Relaxed structures from a DFT study of a Ge dangling bond (backed by three Si) near the interface of SiO2 on relaxed Si0.75Ge0.25(001)

They can include metastable forms and reference structures, such as a clean host or a free molecule. Learned potentials proposed many of the starting structures, and made any amorphous part.

A reaction's end (ClGe24H4O72Si112, net moment 1 μB), relaxed in r2SCAN:
213
Lattice="10.9898 0 0 0 10.9898 0 0.0872 0.6446 30.3031" pbc="T T T"
H 2.7 8.345 0.034
O 10.567 5.268 0.13
O 10.91 0.374 0.303
O 5.304 9.143 0.432
O 3.502 10.96 0.386
Ge 6.58 1.256 0.604
Ge 1.696 7.323 0.553
Si 4.671 4.727 0.713
Si 6.56 6.274 0.735
Si 0.953 1.537 0.83
Si 9.849 10.209 0.789
Si 9.468 4.354 0.903
Si 5.771 8.247 1.732
Si 2.73 0.406 1.805
Si 2.858 5.716 1.898
Si 0.088 8.508 1.933
Si 5.562 2.94 1.974
Si 8.196 0.237 2.054
Si 10.821 2.975 2.185
Si 8.186 5.661 2.277
Si 4.202 7.118 3.239
Si 1.527 9.833 3.24
Si 4.13 1.614 3.28
Si 1.434 4.344 3.273
Si 9.672 7.152 3.328
Si 6.936 9.686 3.277
Si 9.526 1.564 3.49
Si 6.907 4.171 3.497
Ge 5.497 0.126 4.61
Si 2.85 8.467 4.646
Ge 0.059 0.147 4.675
Si 2.781 2.973 4.671
Ge 0.042 5.704 4.676
Ge 5.486 5.665 4.699
Si 8.325 8.459 4.729
Si 8.267 2.914 4.893
Ge 6.864 1.492 6.143
Ge 1.425 1.588 6.083
Si 4.115 4.301 6.107
Si 9.674 4.325 6.131
Ge 1.453 7.102 6.068
Ge 6.936 7.055 6.09
Si 4.154 9.796 6.082
Si 9.673 9.792 6.118
Si 5.529 8.447 7.448
Si 2.805 0.177 7.456
Si 5.492 2.93 7.472
Si 0.041 2.951 7.477
Si 2.783 5.682 7.468
Si 8.301 5.674 7.487
Si 0.046 8.438 7.48
Si 8.306 11.143 7.489
Si 4.138 1.567 8.83
Si 9.656 1.57 8.818
Si 1.427 4.298 8.82
Si 6.924 4.274 8.81
Si 4.155 7.073 8.798
Si 9.648 7.068 8.828
Si 1.443 9.792 8.823
Si 6.922 9.78 8.816
Si 8.309 2.933 10.183
Si 2.802 2.953 10.184
Ge 11.004 5.644 10.193
Ge 5.516 5.662 10.168
Si 2.816 8.43 10.191
Si 8.279 8.439 10.179
Ge 0.047 11.167 10.203
Ge 5.539 11.168 10.196
Ge 1.454 1.601 11.617
Ge 6.95 1.587 11.618
Si 4.147 4.293 11.578
Si 9.641 4.265 11.602
Ge 1.437 7.028 11.586
Ge 6.912 7.063 11.584
Si 4.171 9.781 11.582
Si 9.629 9.779 11.557
Si 8.28 5.648 12.935
Si 10.973 8.394 12.891
Si 2.859 11.175 12.947
Si 0.045 2.964 13.007
Si 5.549 3.006 12.96
Si 2.786 5.606 12.985
Si 5.505 8.419 12.975
Si 8.332 11.152 12.97
Si 1.38 9.779 14.138
Si 4.254 1.592 14.296
Si 9.663 1.588 14.331
Si 4.087 7.041 14.308
Si 9.656 6.974 14.279
Si 6.97 9.738 14.284
Si 1.443 4.264 14.43
Si 6.879 4.403 14.357
Si 8.29 3.014 15.625
Si 2.65 8.414 15.557
Si 8.339 8.367 15.638
Ge 0.082 11.134 15.638
Si 2.827 2.82 15.746
Ge 5.679 11.167 15.655
Ge 0.063 5.716 15.805
Ge 5.474 5.809 15.79
Ge 3.753 10.136 16.705
Si 2.016 0.812 16.849
Si 10.123 9.323 16.834
Si 7.119 1.57 16.996
Si 0.886 7.689 16.958
Si 4.212 4.227 17.07
Si 6.896 7.249 17.142
Ge 9.749 4.13 17.175
H 10.755 3.064 17.627
O 8.366 0.939 17.891
O 7.538 6.12 18.118
O 3.294 5.064 18.192
O 6.326 8.395 18.187
H 3.946 9.729 18.154
Si 5.479 2.617 18.262
O 9.724 9.729 18.39
O 1.855 0.666 18.516
O 1.119 7.585 18.608
O 4.358 1.485 18.676
Si 8.737 5.409 18.93
Si 8.847 10.916 19.052
O 0.877 5.092 19.292
Si 2.92 1.497 19.417
O 2.258 2.949 19.39
Si 2.374 4.525 19.414
O 9.766 6.569 19.443
O 6.079 3.149 19.671
Si 0.38 6.59 19.651
Si 6.468 9.061 19.659
O 7.489 10.307 19.688
O 9.751 0.691 20.171
O 5.015 9.589 20.181
O 8.075 4.731 20.253
Si 6.618 4.214 20.739
O 5.537 5.411 20.845
O 6.998 7.988 20.769
O 3.175 1.06 20.941
O 2.969 4.918 20.855
O 3.795 7.385 20.877
O 0.789 6.89 21.178
Si 4.109 5.894 21.411
Si 4.2 8.862 21.387
Si 10.288 11.317 21.658
O 2.879 9.655 21.846
O 0.881 0.494 21.932
O 9.963 9.753 21.875
O 6.763 3.452 22.144
Si 2.461 11.204 22.111
Si 6.742 8.03 22.375
O 5.269 8.685 22.617
O 9.48 1.204 22.739
Si 0.44 6.633 22.731
O 4.038 5.86 23.021
O 6.857 6.536 22.955
O 10.092 7.463 23.038
O 10.947 5.143 23.149
O 7.838 8.927 23.139
Si 9.448 8.913 23.142
O 2.994 0.605 23.583
O 1.74 7.011 23.63
O 5.004 2.233 23.75
Si 6.365 3.08 23.659
Si 9.084 1.841 24.166
O 7.511 2.122 24.236
Si 3.091 6.346 24.245
O 9.903 3.189 24.389
Si 7.051 5.87 24.419
O 6.238 4.469 24.491
Si 10.046 4.776 24.452
Si 3.938 1.403 24.63
O 8.615 5.521 24.561
O 9.943 9.457 24.55
O 2.762 5.057 25.145
O 3.888 7.423 25.151
O 9.432 0.863 25.389
O 3.019 2.467 25.418
O 6.483 6.933 25.514
O 4.645 11.441 25.746
O 10.837 5.173 25.797
Si 10.114 10.46 25.762
O 0.708 10.63 26.006
Si 3.146 3.882 26.169
Si 5.122 7.531 26.204
O 5.246 9.075 26.683
O 4.595 4.089 26.852
O 9.406 9.883 27.111
Si 4.501 10.473 27.052
O 2.923 10.236 27.317
O 2.156 3.89 27.419
Si 10.571 5.111 27.381
Si 1.451 10.849 27.424
O 4.839 6.627 27.517
H 8.036 0.783 27.576
Cl 7.591 1.985 27.652
O 9.074 5.628 27.732
O 1.373 1.42 27.771
O 10.718 3.593 27.971
Si 5.112 5.1 28.001
O 0.661 6.132 28.049
O 6.681 4.743 28.128
Si 1.187 2.935 28.26
O 0.626 10.015 28.538
O 5.064 11.088 28.457
Si 10.058 9.543 28.558
Si 7.938 5.426 28.86
O 10.077 7.99 28.937
Si 0.285 6.972 29.386
O 4.41 4.929 29.451
O 7.392 6.816 29.535
O 9.23 10.336 29.692
O 1.568 3.006 29.821
O 8.521 4.449 30.037
Si 5.07 11.243 30.093

A reaction's end (ClGe24H4O72Si112, net moment 1 μB), relaxed in r2SCAN:
213
Lattice="10.9898 0 0 0 10.9898 0 0.0872 0.6446 30.3031" pbc="T T T"
H 2.737 8.336 0.035
O 10.65 5.235 0.133
O 10.924 0.352 0.313
O 3.462 10.939 0.386
Ge 6.599 1.12 0.547
Ge 1.736 7.309 0.545
O 5.232 9.095 0.456
Si 4.706 4.739 0.694
Si 6.591 6.299 0.735
Si 0.95 1.53 0.835
Si 9.884 10.169 0.8
Si 9.499 4.392 0.907
Si 2.728 0.403 1.818
Si 5.759 8.23 1.753
Si 5.635 2.935 1.891
Si 2.887 5.701 1.897
Si 0.136 8.491 1.941
Si 8.228 0.185 2.073
Si 10.818 2.972 2.183
Si 8.221 5.696 2.28
Si 4.188 1.612 3.237
Si 1.454 4.329 3.262
Si 4.213 7.097 3.257
Si 9.71 7.16 3.343
Si 6.943 9.662 3.291
Si 1.552 9.823 3.256
Si 9.539 1.553 3.491
Si 6.948 4.165 3.462
Ge 5.516 0.121 4.61
Si 2.827 2.966 4.642
Ge 0.076 0.139 4.676
Ge 5.515 5.641 4.689
Ge 0.07 5.692 4.677
Si 2.87 8.457 4.66
Si 8.348 8.455 4.739
Si 8.283 2.909 4.887
Ge 6.879 1.492 6.141
Ge 1.462 1.582 6.063
Si 4.138 4.293 6.102
Si 9.694 4.317 6.127
Ge 6.958 7.04 6.085
Ge 1.469 7.095 6.075
Si 4.173 9.79 6.085
Si 9.689 9.793 6.127
Si 5.551 8.437 7.444
Si 2.822 0.171 7.455
Si 0.07 2.943 7.464
Si 5.506 2.923 7.475
Si 2.803 5.675 7.466
Si 8.321 5.664 7.487
Si 0.059 8.432 7.484
Si 8.321 11.145 7.493
Si 4.15 1.562 8.832
Si 9.678 1.569 8.814
Si 1.444 4.292 8.817
Si 6.939 4.269 8.81
Si 4.172 7.068 8.797
Si 9.66 7.063 8.831
Si 1.456 9.789 8.824
Si 6.937 9.775 8.815
Si 2.813 2.948 10.186
Si 8.327 2.931 10.181
Ge 11.017 5.638 10.191
Ge 5.53 5.657 10.17
Si 2.829 8.426 10.189
Si 8.29 8.435 10.181
Ge 0.059 11.164 10.204
Ge 5.55 11.161 10.195
Ge 1.461 1.599 11.621
Ge 6.962 1.584 11.613
Si 4.156 4.291 11.579
Si 9.65 4.265 11.604
Ge 1.446 7.025 11.584
Ge 6.92 7.061 11.588
Si 4.18 9.778 11.583
Si 9.638 9.777 11.558
Si 8.287 5.648 12.94
Si 10.98 8.39 12.891
Si 2.865 11.172 12.949
Si 0.05 2.963 13.011
Si 5.558 3.002 12.957
Si 2.792 5.604 12.984
Si 5.511 8.417 12.979
Si 8.339 11.15 12.971
Si 1.384 9.777 14.14
Si 4.261 1.591 14.295
Si 9.664 1.588 14.334
Si 4.087 7.041 14.309
Si 9.661 6.976 14.284
Si 6.975 9.738 14.288
Si 1.446 4.267 14.432
Si 6.882 4.4 14.358
Si 8.29 3.013 15.631
Si 2.65 8.413 15.563
Si 8.342 8.369 15.645
Ge 0.082 11.133 15.636
Si 2.829 2.819 15.743
Ge 5.683 11.167 15.658
Ge 0.067 5.719 15.813
Ge 5.47 5.805 15.787
Ge 3.754 10.139 16.705
Si 2.015 0.813 16.845
Si 10.12 9.333 16.848
Si 7.111 1.575 17.005
Si 0.884 7.696 16.969
Si 4.2 4.231 17.074
Si 6.887 7.246 17.136
Ge 9.747 4.134 17.18
H 10.753 3.069 17.635
O 8.353 0.955 17.914
O 7.522 6.114 18.111
O 3.265 5.068 18.182
O 6.308 8.39 18.177
H 3.943 9.737 18.155
Si 5.465 2.623 18.268
O 9.725 9.754 18.4
O 1.846 0.665 18.509
O 1.113 7.595 18.621
O 4.342 1.498 18.692
Si 8.727 5.417 18.928
Si 8.831 10.924 19.071
O 0.854 5.108 19.305
Si 2.896 1.506 19.42
O 2.224 2.954 19.375
Si 2.348 4.53 19.409
O 9.748 6.589 19.428
O 6.087 3.15 19.669
Si 0.358 6.607 19.661
Si 6.447 9.053 19.652
O 7.47 10.297 19.683
O 9.71 0.697 20.211
O 4.994 9.581 20.173
O 8.068 4.746 20.256
Si 6.613 4.22 20.739
O 2.953 4.912 20.847
O 5.52 5.407 20.838
O 6.974 7.975 20.758
O 3.134 1.073 20.946
O 3.768 7.38 20.876
O 0.738 6.915 21.193
Si 4.092 5.889 21.406
Si 4.177 8.859 21.382
Si 10.256 11.294 21.69
O 2.86 9.66 21.84
O 9.954 9.719 21.859
O 0.85 0.49 21.953
O 6.763 3.457 22.142
Si 2.432 11.205 22.116
Si 6.721 8.021 22.365
O 5.248 8.676 22.608
O 9.438 1.119 22.812
Si 0.415 6.645 22.75
O 6.844 6.529 22.949
O 4.021 5.845 23.015
O 10.92 5.151 23.143
O 10.093 7.487 23.125
O 7.813 8.923 23.122
Si 9.422 8.929 23.155
O 2.972 0.604 23.587
O 1.732 7.007 23.628
O 4.976 2.24 23.718
Si 6.339 3.086 23.651
Si 9.042 1.825 24.21
Si 3.082 6.347 24.24
O 7.47 2.124 24.252
O 9.884 3.173 24.338
Si 10.023 4.759 24.443
Si 7.032 5.866 24.415
O 6.204 4.474 24.481
O 9.865 9.561 24.538
Si 3.921 1.414 24.619
O 8.593 5.504 24.562
O 3.883 7.441 25.118
O 2.758 5.075 25.164
O 3.015 2.486 25.409
O 9.347 0.914 25.499
O 6.469 6.933 25.508
O 4.641 11.467 25.741
O 10.823 5.139 25.788
Si 10.04 10.493 25.805
O 0.642 10.673 26.009
Si 3.15 3.892 26.176
Si 5.106 7.546 26.181
H 8.167 3.234 26.636
O 5.235 9.089 26.651
O 4.604 4.102 26.852
Si 4.475 10.474 27.024
O 9.393 9.811 27.126
O 2.892 10.229 27.253
O 2.168 3.882 27.433
Si 10.58 5.106 27.376
Si 1.425 10.85 27.409
O 4.792 6.653 27.494
O 9.101 5.663 27.741
O 1.387 1.415 27.786
O 10.724 3.593 27.981
Si 5.111 5.137 27.983
O 0.693 6.116 28.028
O 6.687 4.846 28.107
Si 1.192 2.931 28.268
O 0.622 10.007 28.532
O 5.008 11.061 28.456
Si 10.059 9.505 28.565
Cl 7.686 1.974 28.904
Si 7.947 5.498 28.854
O 10.116 7.952 28.951
O 4.417 4.958 29.438
Si 0.336 6.949 29.375
O 7.408 6.896 29.53
O 9.253 10.253 29.742
O 1.571 2.999 29.831
O 8.511 4.551 30.061
Si 5.01 11.18 30.086

A reaction's end (ClGe24H3O72Si112), relaxed in r2SCAN:
212
Lattice="10.9898 0 0 0 10.9898 0 0.0872 0.6446 30.3031" pbc="T T T"
H 2.737 8.342 0.037
O 10.657 5.232 0.136
O 10.921 0.355 0.31
O 3.462 10.947 0.382
Ge 6.603 1.123 0.537
Ge 1.738 7.315 0.549
O 5.227 9.1 0.456
Si 4.71 4.738 0.689
Si 6.59 6.3 0.727
Si 0.944 1.537 0.829
Si 9.883 10.171 0.801
Si 9.499 4.393 0.904
Si 5.759 8.231 1.748
Si 2.725 0.411 1.812
Si 5.638 2.936 1.888
Si 2.889 5.701 1.894
Si 0.136 8.495 1.942
Si 8.226 0.189 2.071
Si 10.815 2.973 2.183
Si 8.221 5.699 2.274
Si 4.187 1.616 3.233
Si 1.453 4.331 3.259
Si 4.215 7.098 3.253
Si 9.709 7.163 3.341
Si 6.942 9.664 3.287
Si 1.553 9.83 3.253
Si 9.538 1.554 3.491
Si 6.949 4.168 3.458
Ge 5.514 0.124 4.606
Si 2.827 2.969 4.64
Ge 0.076 0.142 4.676
Ge 5.516 5.644 4.687
Ge 0.07 5.695 4.674
Si 2.871 8.46 4.655
Si 8.348 8.458 4.737
Si 8.283 2.913 4.885
Ge 6.878 1.495 6.138
Ge 1.462 1.586 6.061
Si 4.139 4.296 6.1
Si 9.694 4.32 6.125
Ge 6.958 7.043 6.084
Ge 1.469 7.098 6.072
Si 4.173 9.793 6.082
Si 9.689 9.796 6.125
Si 5.551 8.441 7.442
Si 2.822 0.174 7.453
Si 8.32 0.159 7.49
Si 0.07 2.946 7.462
Si 5.506 2.926 7.473
Si 2.804 5.679 7.463
Si 8.321 5.668 7.485
Si 0.059 8.435 7.482
Si 4.15 1.565 8.83
Si 9.678 1.573 8.812
Si 1.444 4.296 8.815
Si 6.939 4.273 8.808
Si 4.172 7.072 8.795
Si 9.66 7.067 8.829
Si 1.457 9.792 8.822
Si 6.937 9.779 8.813
Si 8.327 2.935 10.18
Si 2.813 2.952 10.185
Ge 11.017 5.642 10.19
Ge 5.53 5.661 10.168
Si 2.829 8.43 10.188
Si 8.29 8.439 10.179
Ge 0.059 11.168 10.203
Ge 5.55 11.165 10.194
Ge 1.462 1.604 11.62
Ge 6.962 1.588 11.612
Si 4.156 4.295 11.577
Si 9.65 4.27 11.603
Ge 1.446 7.03 11.582
Ge 6.92 7.066 11.587
Si 4.18 9.783 11.582
Si 9.638 9.782 11.557
Si 8.287 5.654 12.94
Si 10.98 8.395 12.89
Si 2.866 11.176 12.949
Si 0.05 2.968 13.01
Si 5.558 3.007 12.956
Si 2.792 5.609 12.983
Si 5.511 8.422 12.979
Si 8.338 11.154 12.97
Si 1.383 9.782 14.14
Si 4.261 1.596 14.295
Si 9.664 1.594 14.332
Si 4.086 7.047 14.308
Si 9.661 6.983 14.285
Si 6.976 9.743 14.288
Si 1.445 4.272 14.431
Si 6.881 4.405 14.357
Si 8.29 3.018 15.63
Si 2.649 8.418 15.564
Si 8.343 8.375 15.648
Ge 0.081 11.138 15.635
Si 2.829 2.824 15.741
Ge 5.684 11.173 15.658
Ge 0.066 5.725 15.813
Ge 5.469 5.81 15.786
Ge 3.754 10.145 16.703
Si 2.015 0.818 16.842
Si 10.12 9.342 16.852
Si 7.111 1.584 17.007
Si 0.882 7.703 16.971
Si 4.198 4.237 17.073
Si 6.886 7.252 17.136
Ge 9.745 4.14 17.179
H 10.75 3.075 17.635
O 8.353 0.968 17.92
O 7.518 6.12 18.112
O 3.261 5.074 18.179
O 6.307 8.398 18.176
H 3.943 9.746 18.155
Si 5.463 2.631 18.268
O 9.727 9.768 18.404
O 1.844 0.67 18.507
O 1.11 7.599 18.622
O 4.34 1.504 18.688
Si 8.723 5.422 18.928
Si 8.83 10.936 19.076
O 0.851 5.111 19.304
Si 2.895 1.51 19.417
O 2.223 2.959 19.373
Si 2.346 4.535 19.406
O 9.745 6.593 19.428
O 6.079 3.157 19.672
Si 0.355 6.611 19.66
Si 6.446 9.061 19.65
O 7.468 10.305 19.683
O 9.703 0.709 20.222
O 4.993 9.588 20.172
O 8.065 4.749 20.256
Si 6.61 4.225 20.741
O 2.953 4.916 20.844
O 5.519 5.414 20.843
O 6.974 7.983 20.755
O 3.134 1.076 20.942
O 3.765 7.385 20.866
O 0.734 6.915 21.194
Si 4.088 5.896 21.402
Si 4.173 8.862 21.377
Si 10.254 11.311 21.701
O 2.856 9.663 21.835
O 9.951 9.736 21.874
O 0.85 0.501 21.953
O 6.763 3.459 22.143
Si 2.432 11.209 22.113
Si 6.72 8.028 22.362
O 5.243 8.675 22.604
Si 0.403 6.643 22.749
O 9.447 1.147 22.825
O 6.853 6.537 22.945
O 4.013 5.858 23.01
O 10.902 5.147 23.135
O 10.077 7.486 23.115
O 7.806 8.935 23.121
Si 9.415 8.933 23.159
O 2.977 0.604 23.583
O 1.716 7.001 23.633
O 4.991 2.228 23.721
Si 6.339 3.098 23.655
Si 9.051 1.839 24.232
Si 3.074 6.349 24.239
O 7.488 2.175 24.28
O 9.914 3.172 24.402
Si 7.024 5.87 24.411
O 6.175 4.491 24.472
Si 10.024 4.764 24.45
O 9.862 9.549 24.548
Si 3.927 1.41 24.617
O 8.578 5.479 24.566
O 3.874 7.443 25.119
O 2.762 5.072 25.159
O 3.019 2.483 25.402
O 9.328 0.903 25.509
O 6.466 6.943 25.501
O 4.64 11.461 25.739
O 10.829 5.187 25.781
Si 10.03 10.486 25.813
O 0.632 10.675 26.012
Si 3.154 3.889 26.171
Si 5.101 7.544 26.179
O 5.227 9.084 26.657
O 4.608 4.091 26.848
Si 4.469 10.472 27.025
O 9.387 9.8 27.132
O 2.886 10.229 27.251
O 2.171 3.882 27.427
Si 10.587 5.123 27.368
Si 1.419 10.851 27.41
O 4.796 6.642 27.487
O 9.104 5.664 27.732
O 1.383 1.417 27.785
O 10.722 3.599 27.948
Si 5.121 5.128 27.975
O 0.7 6.122 28.034
O 6.698 4.836 28.087
Si 1.186 2.935 28.256
O 0.617 10.007 28.533
O 5.003 11.062 28.454
Si 10.056 9.502 28.571
Si 7.95 5.494 28.844
Cl 7.683 1.977 28.895
O 10.114 7.95 28.961
O 4.432 4.95 29.433
Si 0.339 6.951 29.382
O 7.403 6.889 29.52
O 9.249 10.253 29.745
O 1.552 3.01 29.823
O 8.517 4.552 30.053
Si 5.009 11.184 30.083

A reaction's end (ClGe24H4O72Si112, net moment 1 μB), relaxed in HSE06:
213
Lattice="10.9898 0 0 0 10.9898 0 0.0872 0.6446 30.3031" pbc="T T T"
H 2.698 8.34 0.054
O 10.556 5.278 0.156
O 10.91 0.368 0.337
O 5.301 9.129 0.445
O 3.502 10.942 0.422
Ge 1.691 7.322 0.575
Ge 6.55 1.231 0.667
Si 4.667 4.743 0.738
Si 0.954 1.533 0.837
Si 6.563 6.275 0.772
Si 9.855 10.196 0.801
Si 9.464 4.358 0.924
Si 2.724 0.406 1.826
Si 5.765 8.247 1.752
Si 2.855 5.721 1.923
Si 5.552 2.953 1.997
Si 0.089 8.508 1.956
Si 8.208 0.227 2.076
Si 10.826 2.977 2.192
Si 8.189 5.66 2.305
Si 4.123 1.617 3.297
Si 1.435 4.343 3.288
Si 4.199 7.125 3.255
Si 9.673 7.156 3.348
Si 6.935 9.683 3.292
Si 1.526 9.834 3.259
Si 9.53 1.57 3.5
Si 6.908 4.171 3.516
Ge 5.497 0.128 4.619
Ge 0.059 0.15 4.686
Si 2.78 2.978 4.686
Ge 0.043 5.704 4.688
Ge 5.485 5.669 4.709
Si 2.851 8.473 4.661
Si 8.326 8.462 4.743
Si 8.27 2.914 4.906
Ge 1.427 1.589 6.094
Si 4.116 4.304 6.116
Si 9.675 4.326 6.141
Ge 1.455 7.104 6.078
Ge 6.936 7.056 6.1
Si 4.155 9.799 6.093
Si 9.674 9.795 6.128
Ge 6.865 1.492 6.152
Si 2.808 0.179 7.463
Si 5.493 2.934 7.477
Si 0.043 2.954 7.484
Si 2.786 5.685 7.475
Si 8.305 5.675 7.493
Si 0.047 8.441 7.486
Si 5.531 8.45 7.455
Si 8.309 11.144 7.497
Si 4.14 1.571 8.833
Si 9.659 1.573 8.82
Si 1.431 4.299 8.823
Si 6.927 4.275 8.811
Si 4.157 7.077 8.801
Si 9.649 7.071 8.831
Si 1.447 9.793 8.826
Si 6.926 9.78 8.819
Si 8.313 2.936 10.181
Si 2.806 2.956 10.185
Ge 11.008 5.647 10.192
Ge 5.52 5.665 10.167
Si 2.819 8.433 10.191
Si 8.282 8.44 10.179
Ge 0.051 11.17 10.202
Ge 5.543 11.171 10.195
Ge 1.459 1.602 11.618
Ge 6.955 1.59 11.614
Si 4.151 4.295 11.575
Si 9.645 4.267 11.597
Ge 1.442 7.03 11.585
Ge 6.915 7.065 11.584
Si 4.174 9.783 11.578
Si 9.633 9.78 11.552
Si 8.286 5.648 12.928
Si 10.976 8.398 12.886
Si 2.866 11.174 12.944
Si 0.048 2.969 13
Si 5.553 3.01 12.952
Si 2.793 5.607 12.98
Si 5.506 8.423 12.972
Si 8.339 11.152 12.961
Si 1.387 9.779 14.132
Si 4.26 1.595 14.284
Si 9.668 1.589 14.318
Si 6.886 4.402 14.345
Si 4.09 7.045 14.302
Si 9.659 6.977 14.268
Si 6.977 9.741 14.272
Si 1.446 4.268 14.417
Si 8.298 3.012 15.611
Si 2.649 8.414 15.551
Si 8.344 8.371 15.623
Ge 0.092 11.14 15.621
Ge 5.688 11.174 15.639
Si 2.831 2.823 15.724
Ge 0.064 5.718 15.791
Ge 5.486 5.811 15.775
Ge 3.761 10.142 16.686
Si 2.029 0.82 16.829
Si 10.13 9.329 16.813
Si 7.128 1.575 16.987
Si 4.217 4.223 17.043
Si 0.883 7.689 16.951
Si 6.911 7.246 17.131
Ge 9.765 4.118 17.157
H 10.775 3.049 17.596
O 8.365 0.945 17.891
O 7.572 6.112 18.08
H 3.959 9.734 18.136
Si 5.477 2.619 18.237
O 3.312 5.062 18.166
O 6.342 8.376 18.188
O 9.727 9.738 18.362
O 1.867 0.683 18.493
O 4.367 1.476 18.637
O 1.103 7.574 18.6
Si 8.745 5.388 18.913
Si 8.855 10.916 19.04
O 0.899 5.08 19.26
Si 2.94 1.498 19.395
O 2.295 2.955 19.378
Si 2.4 4.529 19.392
O 9.775 6.532 19.446
O 6.036 3.173 19.649
Si 0.386 6.564 19.642
Si 6.482 9.053 19.654
O 7.502 10.296 19.671
O 9.762 0.679 20.16
O 8.06 4.707 20.219
O 5.03 9.583 20.165
Si 6.606 4.21 20.725
O 2.989 4.935 20.827
O 7.011 7.997 20.775
O 3.203 1.062 20.915
O 5.547 5.419 20.869
O 3.814 7.398 20.892
O 0.796 6.84 21.172
Si 4.115 5.904 21.417
Si 4.221 8.877 21.386
Si 10.315 11.348 21.65
O 2.906 9.676 21.844
O 0.911 0.519 21.896
O 9.991 9.799 21.923
O 6.757 3.431 22.116
Si 2.485 11.224 22.094
Si 6.758 8.054 22.38
O 5.291 8.717 22.612
O 9.532 1.287 22.701
Si 0.429 6.617 22.726
O 4.013 5.862 23.022
O 6.861 6.567 22.971
O 10.083 7.462 22.98
O 7.857 8.952 23.132
O 10.928 5.141 23.174
Si 9.465 8.916 23.15
O 3.002 0.633 23.568
Si 6.378 3.077 23.638
O 1.72 7.003 23.633
O 5.033 2.215 23.749
Si 9.109 1.849 24.15
O 7.54 2.14 24.209
Si 3.073 6.348 24.25
Si 7.043 5.874 24.42
O 9.917 3.188 24.454
O 6.237 4.47 24.457
Si 10.036 4.778 24.482
Si 3.95 1.409 24.627
O 8.603 5.518 24.57
O 9.964 9.381 24.581
O 2.754 5.064 25.156
O 3.875 7.42 25.156
O 9.412 0.804 25.323
O 3.052 2.487 25.412
O 6.461 6.921 25.522
O 10.814 5.2 25.825
Si 10.098 10.424 25.766
O 4.633 11.442 25.75
O 0.688 10.639 26.008
Si 3.149 3.893 26.179
Si 5.108 7.535 26.208
O 5.224 9.078 26.683
O 4.586 4.119 26.878
O 9.413 9.832 27.107
Si 4.488 10.477 27.055
O 2.909 10.249 27.317
O 2.15 3.88 27.419
Si 10.561 5.12 27.407
Si 1.433 10.851 27.422
Cl 7.811 1.801 27.544
O 4.835 6.646 27.532
O 1.359 1.421 27.766
O 9.067 5.633 27.772
O 10.717 3.603 27.986
Si 5.103 5.126 28.026
O 0.655 6.132 28.078
O 6.664 4.758 28.178
Si 1.179 2.932 28.26
O 0.616 10.022 28.542
O 5.04 11.09 28.471
Si 10.048 9.545 28.561
H 7.413 2.245 28.692
Si 7.93 5.436 28.893
O 10.08 7.996 28.962
Si 0.275 6.976 29.408
O 4.399 4.965 29.477
O 7.394 6.822 29.578
O 9.238 10.323 29.716
O 1.562 2.988 29.822
O 8.51 4.451 30.066
Si 5.052 11.22 30.103
